Rh₅NiIn₆ (001) surface in P2/m, 13.7 Å thick | vdW-DF3-opt1 (remark: doubtful: it includes the strain energy of another functional's geometry) | specific surface energy 1.26 J/m^2
SrZrPdTe₃ (010) surface in P2₁/m, 4.1 Å thick | PET-OMAD-S+D3(BJ) (machine-learned potential) | specific surface energy 0.89 J/m^2
AgSnBi (110) surface in I4mm, 11.9 Å thick | LDA (remark: doubtful: it includes the strain energy of another functional's geometry) | specific surface energy 0.46 J/m^2
BeGeSb2 in I-42d, (110) surface, 10.3 Å film | r2SCAN | specific surface energy 0.77 J/m^2
HfMoGe (100) surface in Pnma, 10.4 Å thick | HISS+SOC (remark: doubtful: it includes the strain energy of another functional's geometry) | specific surface energy 3.12 J/m^2
Ni₃CuAl₂ (100) surface in Cmmm, 6.9 Å thick | LDA (remark: doubtful: it includes the strain energy of another functional's geometry) | specific surface energy 2.45 J/m^2
Zr3ZnIn2 in P4/mmm, (110) surface, 8.7 Å film | HSE06 (remark: doubtful: it includes the strain energy of another functional's geometry) | specific surface energy 1.50 J/m^2
MgLaNiAl (110) surface in Cmc2₁, 7.9 Å thick | PBEsol | specific surface energy 1.33 J/m^2
CaFeSn₃ (100) surface in I4mm, 9.4 Å thick | PBEsol (remark: doubtful: the cells may differ in a second way, such as a distortion that only some of them made, so their differences needn't come from the stated change) | specific surface energy 0.75 J/m^2
Tc2P3 in C2/m, (100) surface, 15.3 Å film | r2SCAN | specific surface energy 1.31 J/m^2
Ba₂SeH₂ (101̄1) surface in P3̄m1, 6.9 Å thick | HSE06 | specific surface energy 0.67 J/m^2
ordered Hf₀.₅Zr₁.₅S₃ (010) surface in C2/m, 5.3 Å thick | r2SCAN | specific surface energy 0.65 J/m^2
CdSiN2 in Pna21, (010) surface, 13.3 Å film | r²SCAN+SOC (remark: doubtful: it includes the strain energy of another functional's geometry) | specific surface energy 1.92 J/m^2
Al₂BAs₃ (100) surface in Imm2, 11.2 Å thick | r2SCAN | specific surface energy 0.77 J/m^2
Mg2La3In4 in C2/m, (010) surface, 7.4 Å film | SG4 (remark: doubtful: it includes the strain energy of another functional's geometry) | specific surface energy 1.05 J/m^2
In₂Al₂P₃As (112̄0) surface in P3m1, 6.1 Å thick | HSE06 | specific surface energy 0.72 J/m^2